compound; system; functional; remark; thermochemical threshold energy at 0 K [eV]
the gas-phase dissociative ionization e⁻ + EtSH → CH2SH⁺ + CH3 + 2 e⁻; parent molecule: ethanethiol; CCSD(T)//ωB97X-D3(BJ); not checked against measurements; 11.04
the gas-phase dissociative ionization e⁻ + Ru(C6H6)(cod) → Ru(cod) + C6H6⁺ + 2 e⁻; cod: 1,5-cyclooctadiene; ωB97M-V//ωB97X-D3(BJ); not checked against measurements; 11.58
the gas-phase ion-pair formation e⁻ + TeMe(NHMe) → TeMe⁻ + NHMe⁺ (rearranged) + e⁻; -; PBE0-D3(BJ)//ωB97X-D3(BJ); not checked against measurements; 6.36
electron-induced heterolytic cleavage WCl(OH) → W(OH)⁺ + Cl⁻ in the gas phase; -; PBE0-D3(BJ)//ωB97X-D3(BJ); "not checked against measurements; a ground state's spin is unsure"; 8.47
electron-induced heterolytic cleavage BBrI2 → BBrI⁺ + I⁻ in the gas phase; -; CCSD(T)//ωB97X-D3(BJ); not checked against measurements; 7.29
gas-phase dissociative electron attachment e⁻ + Ni(MeCp)H → Ni(MeCp)⁻ + H; -; r2SCAN-D4//ωB97X-D3(BJ); "not checked against measurements; a ground state's spin is unsure"; 2.30
gas-phase ion-pair formation e⁻ + MoCl(NMe2) → MoCl⁺ + NMe2⁻ + e⁻; -; ωB97M-V//ωB97X-D3(BJ); not checked against measurements; 10.45
the gas-phase dissociative electron attachment e⁻ + MoMeF2 → MoMeF⁻ + F; -; r2SCAN-D4//ωB97X-D3(BJ); "not checked against measurements; a ground state's spin is unsure"; 4.57